Simulation summary

Compound & Case & Functional & Remark & Result \\
\hline
dried non-crystalline SiO2 with strained, surface-exposed Si and free OH at an areal density of 1.4 nm⁻² & Si atom (in H6NSi2; bonded to 3 H and N; one of 2 alike) of reacted trisilylamine (split into H6NSi2 (on Si) and SiH3 (on O)), adsorbed at a surface density of 0.69 × 10¹⁴ per cm² & r2SCAN ΔSCF on r2SCAN+rVV10 geometries & its lab check passed, but had no case like this; one small patch, and a learned potential made the glass; the surface is metastable, as it has a lower form; other products may be lower & silicon 2p3/2 ionisation energy referred to the adsorbate-free surface's vacuum level after calibration against a single measured line 106.93 eV; ΔBE(Si 2p3/2) vs. the substrate peak -1.88 eV; Si 2p3/2 CLS in the initial-state approximation, relative to the substrate peak -1.74 eV; final-state component of the Si 2p3/2 CLS (referenced to the substrate line) -0.14 eV \\
Si(111), with one H on each top Si atom & surface Si atom (bonded to 3 Si, and to O of the adsorbate; level with the adsorbate-free surface's top heavy atom) beside reacted acetic acid (turned into C2H5O2 (with H from the slab, on Si)), coverage 0.87 per nm² & PBEsol ΔSCF on r2SCAN+rVV10 geometries & other products may be lower & silicon 2p3/2 ionisation energy referred to the adsorbate-free surface's vacuum level after calibration against a single measured line 104.82 eV; ΔBE(Si 2p3/2) vs. the substrate peak 0.69 eV \\